Computed values

compound & case & theory & remark & ground-state partial charge on O from Bader analysis [e] & Q_Bader of O (final state, incl. core-hole charge) [e] & increase in the adsorbate's Bader electron population with the core hole (an overestimate of the charge transfer) & max–min spread in initial-state O 1s chemical shifts among like atoms [eV] \\
\hline
Ru(0001), with a quarter layer of O in hcp hollows (2×2) & O atom (in C12H9Co2O6; bonded to C, and to Ru of the surface; O-C 1.24 Å, O-surface Ru 2.19 Å; one of 2 alike) of reacted dicobalt hexacarbonyl tert-butylacetylene (split into C12H9Co2O6 (on O and Ru) and H (on Ru)), coverage 0.57 per nm² & r²SCAN on r²SCAN+rVV10 geometries & other products may be lower & -1.11 & -0.74 & 0.86 & 0.10 \\